Simulation summary

When a Ni dopant on a Si site in 4H-silicon carbide (space group P6_3mc, no. 186) (4H polytype, charge -2, spin 1, on the hexagonal site of Si, about C3v symmetry, nucleus: Ni with 4 C at 2.01 to 2.03 Å, part of the defect and with the most spin) is calculated with DD-PBE0 on HSE06 geometries (remark: transition-metal guests' couplings missed their lab check; much of the isotropic part may be the PAW potential's error; the orbital term is left out, and may be large), the A_iso(⁶¹Ni) is 32.1 MHz.
When Ni on Ga's site in wurtzite GaN (space group P63mc) (charge 0, spin 3/2, about C3v symmetry, nucleus: Ni with 4 N at 1.94 to 1.95 Å, part of the defect and with the most spin) is calculated with DD-PBE0 on HSE06 geometries (remark: transition-metal guests' couplings missed their lab check; much of the isotropic part may be the PAW potential's error; the orbital term is left out, and may be large), the A_iso(⁶¹Ni) is 56.9 MHz.
We ran HSE06 on Ni at a substitutional site in diamond cubic silicon (charge -2, spin 1, about C3v symmetry, nucleus: Ni with 4 Si at 2.25 to 2.26 Å, part of the defect and with the most spin) (remark: transition-metal guests' couplings missed their lab check; much of the isotropic part may be the PAW potential's error; the orbital term is left out, and may be large) and found that its A_iso(⁶¹Ni) is 21.4 MHz.